First-principles data

[HSE06] Na2HgBr3Cl (Cm): average electron effective mass = 0.41 m_0
[PBEsol] Mg3CoMn6O16 (P3m1) (remark: not the ground state): average electron effective mass = 2.19 m_0
[r2SCAN] CsTl2TaO4 (Cm): average electron effective mass = 0.87 m_0
[LDA] orthorhombic Ge2O6ScTa (No. 38): average electron effective mass = 0.54 m_0
[LDA] tetragonal Li2N2Si (No. 139), lattice parameters set to Li2CN2 values: average electron effective mass = 0.28 m_0
[PBEsol] ScIn2YN4 (R3m): average electron effective mass = 0.38 m_0
[r2SCAN] tetragonal N2OZr2 (No. 139) (remark: doubtful): average electron effective mass = 0.37 m_0
[r2SCAN+D3(BJ)-ATM] Cs4AuAgAs2 (C2/m): average electron effective mass = 0.39 m_0
[LDA] BeZnSnSiP4 (I-4): average electron effective mass = 0.30 m_0
[PBEsol] orthorhombic Cu2MgSe2SiTe2 (No. 42): average electron effective mass = 0.11 m_0
[PBEsol] orthorhombic GeHfO8Sn2 (No. 35): average electron effective mass = 0.27 m_0
[AM05] cubic BaF6Ti (No. 225) (remark: doubtful): average electron effective mass = 5.15 m_0
[vdW-DF2] NaSr2AgCl6 (R3): average electron effective mass = 0.48 m_0
[r2SCAN+rVV10+SOC] LiCd2AlS4 (I-42m): average electron effective mass = 0.25 m_0
[PBEsol] monoclinic NbO6SbSr (No. 8): average electron effective mass = 0.71 m_0
[PBEsol] monoclinic Ir2P2STe (No. 4): average electron effective mass = 0.56 m_0
[PBEsol] monoclinic La4O2STe3 (No. 8): average electron effective mass = 0.55 m_0
[r2SCAN] monoclinic InLaSe2 (No. 11): average electron effective mass = 0.59 m_0
[WC] rhombohedral C4Cd3N8Sr (No. 166): average electron effective mass = 0.60 m_0
[r2SCAN] KInCl4 (I-4): average electron effective mass = 0.66 m_0
[LDA] monoclinic CaCdMgSb2 (No. 8) (remark: doubtful): average electron effective mass = 0.28 m_0
[rVV10] triclinic BiO4P4Sb3 (No. 1): average electron effective mass = 0.25 m_0
[r2SCAN] Cd2Be2SSe3 (Amm2): average electron effective mass = 0.19 m_0
[r2SCAN] rhombohedral BeCd2Te4Zn (No. 160): average electron effective mass = 0.13 m_0